Within r2SCAN+rVV10, BaCoSb₂ (Cmcm) is found to have a ⟨V_Bader⟩(Ba) of 26.4 Å3, a ⟨V_Bader⟩(Co) of 15.9 Å3 and a ⟨V_Bader⟩(Sb) of 30.9 Å3.

Tl₃Fe₂Cl₉ (P-3m1) was studied in r2SCAN+U+rVV10, where its electron effective mass equals 5.80 m_e.